DFT results

r2SCAN run on Y₂TiPt₂In₃ (Amm2, orthorhombic) finished: electric field gradient V_zz at Pt = 22.9 ×10²¹ V/m², η of the EFG at Pt = 0.40
r2SCAN+rVV10 run on cubic HfO₂(111)/6H SiC(0001)B stack finished: W_sep = 1.25 J m-2, minimum atom–atom distance between film and substrate = 1.69 angstrom, dipole potential step across the interface = -1.94 eV
r2SCAN run on Hf₂Pt₃ (Cmcm, orthorhombic) finished: electric field gradient V_zz at Hf = 6.61 ×10²¹ V/m², η of the EFG at Hf = 0.27, size of the Hf NMR quadrupolar coupling C_Q = 539 MHz, highest zero-field quadrupole resonance frequency of the Hf nuclei = 115 MHz
r2SCAN+U run on K2AgCoF6 (C2/m) finished: 2p-projected electron count per F site in the occupied bands = 5.7, occupied F 2p band centre relative to the VBM = -3.93 eV
HSE06 run on Sr₂ScO₄ (I4/mmm, tetragonal) finished: calculated bandgap energy = 0.20 eV
r2SCAN run on CmAuAl₄Ge₂ (R3̄m, rhombohedral), Au-197 Mossbauer data finished: gold quadrupole splitting Δ = 0.70 mm/s, electric field gradient V_zz at Au = 6.59 ×10²¹ V/m², η of the EFG at Au = 0.00
HSE06 run on a-La₁₈.₁₈Hf₁₈.₁₈O₆₃.₆₄, Clᵢ defect, mean over sites, Fermi level at the valence band's top, against Cl2 molecules (remark: this method failed its lab check; a learned potential made the glass) finished: formation energy in charge state 0 = 1.19 eV, formation energy in charge state -1 = 2.09 eV
r2SCAN with HSE06 band edges run on CaZrV₂O₈ (I4̄m2, tetragonal), Nb_Zr defect, in the growth that favours it most finished: formation energy with the Fermi level at midgap = 0.01 eV
HSE06 run on BiGeTe3 (P-31m), F on Te's site finished: transition level (+/-) above E_v = 0.37 eV, transition level (+/-) below E_c = 0.37 eV
r2SCAN run on Zr₃NiIrAuZn₃ (P6̄, hexagonal) finished: electric field gradient V_zz at Au = 19.0 ×10²¹ V/m², η of the EFG at Au = 0.00, size of the Au NMR quadrupolar coupling C_Q = 252 MHz, highest zero-field quadrupole resonance frequency of the Au nuclei = 126 MHz
r2SCAN run on La₂Sc₂Si₂N (I4/mmm, tetragonal) finished: nearest-neighbour Sc–N distance = 2.19 angstrom, nearest-neighbour La–N distance = 2.69 angstrom, nearest-neighbour Sc–Si distance = 2.94 angstrom
r2SCAN+U+rVV10 shifted to the HSE06 gap run on FeO₃ (C2/m, monoclinic) finished: direct-transition absorption onset at α = 1 × 10⁴ cm⁻¹ = 2.87 eV, calculated onset–gap separation (E_onset − E_gap) = 0.15 eV, direct-transition absorption onset at α = 10 × 10⁴ cm⁻¹ = 3.05 eV, α at 589 nm (direct transitions only) = 0.00 per μm, ideal solar cell efficiency for a 0.5 μm thick absorber with direct absorption only = 5.7 %
r2SCAN shifted to the HSE06 gap run on Ag₃ClF₃ (P1̄, triclinic) finished: α at 589 nm (direct transitions only) = 39 per μm
r2SCAN+rVV10 shifted to the HSE06 gap run on C₁₆H₁₂N₄O₂S (P1̄, triclinic) finished: α at 589 nm (direct transitions only) = 0.00 per μm
r2SCAN run on Al5As3Se3 (Pmm2) finished: rms vibrational amplitude of aluminum along a single axis at T = 0 K = 0.052 angstrom, rms vibrational amplitude of arsenic along a single axis at T = 0 K = 0.041 angstrom, rms vibrational amplitude of selenium along a single axis at T = 0 K = 0.045 angstrom
HSE06 run on Ba2ScSbO6 (Fm-3m), Sb vacancy finished: triple donor level (3+/2+) above E_v = 0.88 eV, triple donor level (3+/2+) below E_c = 4.46 eV
r2SCAN run on AuCu3-type NdPt₃ finished: electric field gradient V_zz at Pt = -12.6 ×10²¹ V/m², η of the EFG at Pt = 0.00
r2SCAN+U run on CaMn5O7 (P21/m) finished: bulk modulus B_0 = 129 GPa
r2SCAN run on roquesite (copper indium disulfide), neutral V_In defect, In-rich (remark: ends as Cu on In's site beside a vacancy of Cu) finished: energy of formation = 2.39 eV
r2SCAN run on LaIrAl₄ (Pmma, orthorhombic) finished: electric field gradient V_zz at Ir = -11.5 ×10²¹ V/m², η of the EFG at Ir = 0.07
r2SCAN with spin–orbit coupling run on TaPtTe₅ (Cmcm, orthorhombic) (remark: The undoped crystal's own electrons and holes change the coefficient by 10 μV/K or more up to 10²¹ per cm³ at 300 K, up to 10²¹ at 600 K and up to 10²¹ at 900 K, and the second set's often at heavier doping and lower temperature too. Those values hang on the overlap, and on giving electrons and holes the same relaxation time. r2SCAN can close a real gap) finished: intrinsic Seebeck coefficient along the c axis at 300 K = -4 μV/K, intrinsic Seebeck coefficient along the c axis at 600 K = -8 μV/K, intrinsic Seebeck coefficient along the c axis at 900 K = -15 μV/K
r2SCAN+rVV10 run on B₆P(0001)/Ca₂Pt₃O₈(0001) stack finished: dipole potential step across the interface = 2.38 eV
r2SCAN run on V₆Mo₅Fe (Immm, orthorhombic) finished: mean Fe spin magnetic moment including the spin polarization it induces = 1.48 μB
r2SCAN+U run on CoSO₄·H₂O (C2/c, monoclinic), at 300 K finished: κ_L along a = 5.0 W m⁻¹ K⁻¹, lattice thermal conductivity κ_l in the b direction = 4.2 W m⁻¹ K⁻¹, κ_L along c = 4.1 W m⁻¹ K⁻¹